We ran r2SCAN on the AgBiSTe (100) surface (P4/nmm) (9.4-Å-thick slab) and found that its surface energy is 0.10 J/m².
When the Y2NiSi2 (001) surface (C2/m) (8.8-Å-thick slab) is calculated with SevenNet-l3i5 (machine-learned potential), the surface energy is 1.19 J/m².
When the Zr2Ag4Zn3 (001) surface (Fmmm) (6.7-Å-thick slab) is calculated with PBEsol, the surface energy is 1.34 J/m².
We ran PET-OMat-S (machine-learned potential) on the Al2SiS (110) surface (I-42d) (3.9-Å-thick slab) and found that its surface energy is 0.56 J/m².
When the Sc2Mn2CSi2 (100) surface (I4/mmm) (3.8-Å-thick slab) is calculated with r2SCAN, the surface energy is 1.54 J/m².
We ran PBEsol on the Sc3CuZn3Si2 (10-10) surface (P-62m) (11.1-Å-thick slab) and found that its surface energy is 1.83 J/m².
We ran HSE06 on the CaMgLaAg (110) surface (P4mm) (10.6-Å-thick slab) (remark: doubtful: it includes the strain energy of another functional's geometry) and found that its surface energy is 0.72 J/m².
When the TiMoC (110) surface (I4_1md) (6.0-Å-thick slab) is calculated with HSE06 (remark: doubtful: it includes the strain energy of another functional's geometry), the surface energy is 3.01 J/m².
We ran HSE06 on the TiTa2W2Mo4 (100) surface (C2/m) (6.4-Å-thick slab) (remark: doubtful: it includes the strain energy of another functional's geometry) and found that its surface energy is 3.45 J/m².
When the InBP2 (11-20) surface (P3m1) (7.2-Å-thick slab) is calculated with PET-OMat-S (machine-learned potential), the surface energy is -0.02 J/m².
When the TiPt2Al (110) surface (P4/mmm) (4.0-Å-thick slab) is calculated with r2SCAN+SOC (remark: doubtful: it includes the strain energy of another functional's geometry), the surface energy is 1.87 J/m².
We ran MS1 on the (100) surface of TlHgCl3 (Pnma) (9.1 Å film) (remark: doubtful: it includes the strain energy of another functional's geometry) and found that its surface energy is 0.11 J/m².